c-boron nitride, C_B–Vac_B, charge 0, spin 1, about Cs symmetry, nucleus: B with 4 N at 1.51 to 1.60 Å, 4.01 Å from the atom with the most spin, mean of 2 alike | HSE (remark: in a test radical the isotropic part was over 25% off the all-electron value) | ¹¹B Fermi contact term A_iso -7.76 MHz | b(¹¹B) (A∥ = a + 2b) 1.43 MHz
reduced-density amorphous InGaZnO4 (ρ = 5.24 g cm⁻³), H atom (neighbours In at 1.75 Å (which has 4 O); nearest O at 2.51 and 2.61 Å) at an O vacancy holding one H (charge -1; as H on metal; the missing O was bonded to 1 In, 1 Ga and 1 Zn; nearest metals Ga at 1.5 Å, Zn at 1.7 Å, In at 2.3 Å, Zn at 3.0 Å and Zn at 3.3 Å) | HSE06 on r2SCAN geometries (remark: such values missed their lab check, which had only other elements; a learned potential made the glass; it may ionize in a larger cell; metals trap two of the electrons, and in HSE06 such forms are almost never as stable as charge +1) | ²H quadrupolar coupling constant (C_Q) 0.057 MHz | EFG asymmetry parameter η 0.13
Si0.5Ge0.5(100)-(2×1), with one F on each dimer atom, etch step (*Ge)(*Si)(*SiF)GeF + HF(g) → (*Si)(*SiF)GeF2 + *GeH (HF breaking the Ge-Ge back bond), at the Ge that starts bonded to F at 1.75, Si at 2.40, Si at 2.47 and Ge at 2.43 Å, whose 2.43 Å bond breaks, 1.22 nm² cell | r2SCAN+rVV10 (remark: one random arrangement of the alloy) | length of the newly formed Ge–F bond in the product 1.74 Å | length of the newly formed Ge–H bond in the product 1.53 Å
amorphous In-Ga-Zn oxide (In:Ga:Zn = 3:2:1), In atom (bonded to 5 O; 3.47 Å from the defect) at interstitial H (charge -1; as H on metal; nearest metals In at 1.8 Å, Ga at 2.5 Å, Zn at 2.7 Å, In at 3.0 Å and Ga at 3.1 Å) | HSE06 on r2SCAN geometries (remark: such values missed their lab check, which had only other elements; a learned potential made the glass; usually not the lowest form at this charge) | ¹¹⁵In C_Q 272 MHz
hydroxylated (101) face of α-cristobalite SiO2 with 4.9 OH nm⁻² present as single silanols, band of the skeletal bend at Mo bonded to three N and O (mixed with the Mo-N stretch of N bonded to C and Mo; skeletal bend at C bonded to three C and N; the higher in wavenumber of 2 such; one mode per cell) at the reacting site after the step O-H* + Mo(NtBu)2(NMe2)2 → O-Mo(NtBu)2(NMe2)* + HNMe2, cell covering 1.6 square nanometres | rev-vdW-DF2 (remark: not checked against measurements; the product may have lower forms) | integrated IR absorption intensity per cell, polarised along the surface normal 5.7 km/mol
periclase (magnesium oxide), Al_Mg–Vac_Mg, lowest-energy structure taken separately for each charge | HSEsol (remark: the supercell may bias an open shell's anisotropy; not checked against measurements) | minimum eigenvalue of the elastic dipole tensor P(q = +1), electron chemical potential at the VBM (positive for a defect that expands the host) -4.1 eV | intermediate principal value of the force dipole tensor (elastic dipole, positive for dilation of the crystal) in the +1 charge state, E_F at the valence band top -2.7 eV | largest principal elastic dipole component, q = +1, Fermi level referenced to and set at the VBM (positive sign for lattice dilation) -0.5 eV
HfZrO4 (HZO) in Pc, F_O–W_Hf, polar orthorhombic phase, Hf and Zr in alternate (001) planes, charge -1, spin 1, on the O site with 2 Hf and 1 Zr at a mean 2.11 Å, about C1 symmetry, nucleus: Zr with 7 O at 2.04 to 2.28 Å, 3.39 Å from the atom with the most spin | HSE (remark: not checked against measurements) | e²qQ/h (⁹¹Zr) 17.8 MHz | EFG asymmetry parameter η 0.39
P42/nmc-phase Hf0.25Zr0.75O2 whose cation sites are 3.12% Mg and whose O sites are 1.56% vacant, the vacancies compensating the dopant, σ = 0, single SQS configuration, Zr24Hf7MgO63 | HSE (remark: not checked against measurements) | calculated E_g (counting any defect levels) 5.73 eV
adsorbed Cu monomer at a type-B step (triangular microfacet) on Pd(111) | r2SCAN+rVV10 (remark: the slab's magnetism may be an artefact) | energy at the lower step edge relative to the terrace -0.757 eV
the reaction cyclo[C(CHCHO)CHCHCHCH]* → cyclo[C(CHCO)CHCHCHCH]* + H* on Rh(100) | rev-vdW-DF2 | C–H distance in the transition state, breaking bond 1.56 Å | rigid-slab imaginary frequency at the first-order saddle point, given as a positive number 764 cm-1 | net QTAIM charge on the adsorbate in the transition state -0.51 e | ΔZPE‡ (forward) -0.14 eV
aqueous conversion of [Al(C2H4NO2)3] (octahedral, singlet, ligand bound by 3 amine N and 3 carboxyl O) to [Al(C2H4NO2)2(C2H5NO2)(OH)] (octahedral, singlet, ligand bound by 2 amine N and 3 carboxyl O, protonated at amine N), balanced by liquid water; ligand, in any protonation state: glycinate | r2SCAN-D4/SMD//B3LYP-D4 with no outer waters (remark: not checked against measurements) | Gibbs energy change under standard-state conditions at 25 °C 17.5 kJ mol⁻¹
diamond-cubic germanium, Al_Ge–S_Ge, total spin moment of 1 μB in the 0 charge state and 0 μB in the -1 charge state | HSE (remark: it has rearranged away from the named sites; such values missed their lab check) | reorganisation energy λ for q = -1, starting at the q = 0 equilibrium geometry 0.26 eV
Te-doped 2H-WSe2 (P63/mmc, 6.25% of Se sites substituted, 2.0×10²¹ cm⁻³), layered bulk crystal, periodic neutral dopants, pristine r2SCAN+rVV10 cell, no SOC | TASK on r2SCAN+rVV10 geometries (remark: not checked against measurements) | free-carrier-to-dopant ratio n_free/N_dop (carriers in host bands) 0.00
bare β-Si3N4(0001), C atom (in C3H7O; bonded to 3 H and C; C-C 1.51 Å) of reacted iPrOH (split into C3H7O (on Si) and H (on N)), coverage 0.67 per nm² | r2SCAN ΔSCF on r2SCAN+rVV10 geometries (remark: its lab check passed, but had no case like this; the surface is metastable, as it has a lower form; other products may be lower) | C 1s BE (vs. E_vac of the adsorbate-free surface, one-point calibration to experiment) 289.46 eV
interstitial Cl in amorphous In-Ga-O with an In/Ga atomic ratio of 1/2, at a site where it relaxes in charge state -1 to a chloride ion with one Cl–Ga bond of 2.45 Å and two Cl–In bonds of 2.84 and 2.99 Å, Fermi level at the CBM, relative to ½Cl2 | r²SCAN (remark: a learned potential made the glass; not checked against measurements; one site in one model; includes a lasting rearrangement of the glass) | formation energy of the defect in the -1 charge state -0.72 eV
amorphous In-Ga-Zn oxide (In:Ga:Zn = 2:1:2), metal with a share of the trapped electrons at an O vacancy holding one H (charge -1; with two electrons trapped on metals) | r2SCAN ΔSCF (remark: not checked against measurements; a learned potential made the glass; most sites may ionize in a larger cell; some sites aren't minima in HSE06; some sites include a lasting rearrangement of the glass; most sites are probably less stable than at charge +1) | 1σ spread of the Ga 2p core-level binding-energy shift over 8 sites where that atom is Ga 0.13 eV | 1σ spread of the In 3d core-level binding-energy shift over 28 sites where that atom is In 0.21 eV
the reaction AlH(CH3)2* → AlH(CH3)* + CH3* on Al-terminated θ-CuAl2(001) precovered with 3.8 (Cp) per nm², 1.83 nm² cell | rev-vdW-DF2 (remark: this method missed its lab check on clean surfaces' barriers; the barrier may be far too high, as the path may not begin at the reactant's lowest pose; the saddle has no imaginary mode on a rigid slab; the surface itself rearranges; the layer rearranges into a higher form than its reference, and a lower one may exist; the search may have missed a lower arrangement of the layer; it binds differently on the clean surface; the clean surface's cell may differ in width) | change in apparent activation energy relative to the clean surface, both measured from the gas phase 1.85 eV
amorphous oxide with a metal composition of In:Ga:Zn = 3:1:1, Zn atom (bonded to 4 O; 2.57 Å from the defect) at an O vacancy (charge +2; the missing O was bonded to 2 In and 2 Zn; nearest metals In at 2.0 Å, In at 2.2 Å, Zn at 2.6 Å, Zn at 2.9 Å and Zn at 3.1 Å) | LAK on r2SCAN geometries (remark: such values missed their lab check; a learned potential made the glass; includes a lasting rearrangement of the glass) | ⁶⁷Zn quadrupolar coupling constant C_Q 28.2 MHz
vitreous As2Se3, reaction Se-Se + H2 → Se-H + H-Se of one molecule with one Se-Se bond, representative 2.36 Å Se–Se bond, attacked Se with 1 Se + 1 As neighbours, leaving Se with 1 Se + 1 As at 97° to the bond | transition-state theory on r2SCAN+rVV10 (remark: not checked against measurements; a learned potential made the glass; other bonds change too; no tunnelling or back reaction) | log10(A/s⁻¹) at 25 °C (ZPE term included in A) 12.5 | log10 of the first-order rate constant in s⁻¹ at 400 °C for a molecule adjacent to the bond 5.0 | common logarithm of the rate per bond in s⁻¹ at sorption equilibrium with 1 bar of gas at 400 °C -5.0 | log10(A/s⁻¹) at 400 °C (ZPE term included in A) 12.1 | log10 of the first-order rate constant in s⁻¹ at 900 °C for a molecule adjacent to the bond 7.9 | common logarithm of the rate per bond in s⁻¹ at sorption equilibrium with 1 bar of gas at 900 °C 0.0
substrate-free (11-20) slab of 8 cation planes cut from hexagonal La2O3 (space group P-3m1), 4 adsorbed H2O per face per 41 Å² surface unit cell, indices based on a 3.9 × 3.9 × 6.1 Å unit cell | r2SCAN+rVV10 (remark: not checked against measurements; some molecules are loosely bound and turn easily; sensitive to the arrangement of H) | ⟨d_bond⟩ in cation layer 7 from the higher-E_vac face 2.439 Å | ⟨d_bond⟩ in cation layer 8 from the higher-E_vac face 2.452 Å
reaction TiCpCl3(g) → 1/4 TiC(s) + 7/2 C(s) + 3/4 TiCl4(g) + 5/4 CH4(g) | r2SCAN+rVV10//rev-vdW-DF2 (remark: this method missed its lab check, putting depositions too far uphill) | E_elec(products) − E_elec(reactants) -1.51 eV | Gibbs reaction energy at 200 °C, all gases at 1 bar each -2.09 eV | Gibbs reaction energy at 300 °C, all gases at 1 bar each -2.19 eV | Gibbs reaction energy at 400 °C, all gases at 1 bar each -2.29 eV
interstitial O in amorphous Ga-Zn-O with an Ga/Zn atomic ratio of 1/2, site that relaxes to a peroxide ion in charge state 0, with one O bonded to two Ga at 1.94 and 1.94 Å and the second O to two Zn at 2.05 and 2.06 Å, E_F = E_CBM, μ referenced to ½O2 | HSE (remark: a learned potential made the glass; not checked against measurements, and a related check on crystals missed; one site in one model; a lower form exists; includes a lasting rearrangement of the glass) | formation energy of the defect in the -2 charge state -2.06 eV
a free-standing (111) film of 5 cation layers cut from cubic (fluorite, Fm-3m) CeO2, with 3 HF taken up on each face per 51 Å² cell | r2SCAN+rVV10 (remark: the same calculation in HSE06 missed its lab check; sensitive to the arrangement of H; the k-mesh can miss a band edge) | bulk-referenced ionization potential (average of the two surfaces) 7.95 eV
VN (vanadium nitride) in P-6m2, Mn diffusion via vacancies, replacing vanadium, with a vanadium-site vacancy as its partner | PBEsol on r2SCAN geometries | Mn magnetic moment in the lowest-energy configuration 1.67 μB
solid Al(C14H23N2O2)(Me)2 (C14H23N2O2 has SMILES CC(C1=NC(C(C)C)CO1)=C1[N-]C(C(C)C)CO1), molecular solid, SG P212121, 8 f.u./primitive cell | rev-vdW-DF2 | crystal density 1.146 g/cm3 | shortest unit-cell edge 12.407 Å | second-largest lattice constant 16.689 Å | longest unit-cell edge 17.261 Å
P on C's site with added H near the interface of SiO2 on 4H-SiC(11-20), 2.1 Å into the 4H-SiC from interface 1 | r²SCAN (remark: one site in one model; includes a wider rearrangement of the stack; the same calculation in HSE06 missed its lab check) | E_t − E_v (+2/0), 4H-SiC 0.63 eV
amorphous In-Ga-Zn oxide (In:Ga:Zn = 1:4:1), 15 O atoms (those within 4 Å of the defect) at an O vacancy holding one H (charge -1; as H on metal; the missing O was bonded to 1 In, 1 Ga and 1 Zn; nearest metals Zn at 2.2 Å, Ga at 2.2 Å, In at 2.5 Å, Ga at 2.8 Å and Zn at 3.1 Å) | r²SCAN (remark: not checked against measurements; a learned potential made the glass; it may ionize in a larger cell; metals trap two of the electrons, and in HSE06 such forms are almost never as stable as charge +1; without the cell's charged background, about 0.2 eV higher per unit of positive charge) | mean initial-state O 1s core-level shift (CLS) in binding energy vs. the same atoms without the defect 0.01 eV
SiHClI2 + HCl → SiCl2I2 + H2 (gas-phase protonolysis) | CCSD(T)//ωB97X-D3(BJ) | H(products) − H(reactants) at 298 K -71.6 kJ mol⁻¹
Hf0.5Zr0.5O2 in the polar orthorhombic phase (space group Pca2_1, No. 29) with uncompensated V_O on 1.56% of O sites, (111) film biaxially strained by -2%, one Hf16Zr16O63 SQS, P reversal in 32 f.u., lowest path found, path unconstrained | DFT-LDA (remark: not checked against measurements; a path that begins at a vacancy wasn't tried) | energy barrier for polarization reversal 26.9 meV per formula unit
gaseous TeH(NHtBu), name: (tert-butylamido)hydridotellurium | ωB97M-V//ωB97X-D3(BJ) (remark: not checked against measurements) | VIE 8.28 eV | AEA to a weakly bound anionic complex of fragments 0.51 eV | VDE of the anionic complex of weakly interacting fragments 2.38 eV
HF/H3O⁺-mediated Hf–O bond cleavage in Hf(OH)3–OTi(OH)3 in water, a cluster model of doped or mixed HfO2, 3 additional explicit water molecules, 1 M pre-associated etchant, alternative to the lowest pathway found, incoming group binds to the metal first | ωB97M-V/C-PCM//B3LYP-D4 (remark: this method missed its lab check; the metal has fewer neighbors than in many solids, so may react far more easily than its film; the metal may hold too few waters; ωB97M-V's barriers on metals are below measured ones; forms with a further bridge, which can be much lower, were left out) | ΔG‡(25 °C, largest rise from reactants or any earlier minimum) 82.8 kJ mol⁻¹
initially bare 4H-SiC(11-20) after adsorption of 7.5 H per nm², simulation cell with a 1.07 nm² cross-section parallel to the surface | r2SCAN+rVV10 | ⟨q_Bader⟩, added H, CN_C = 1 0.04 e | d_H-C (avg.), added H bound to 1 C 1.098 Å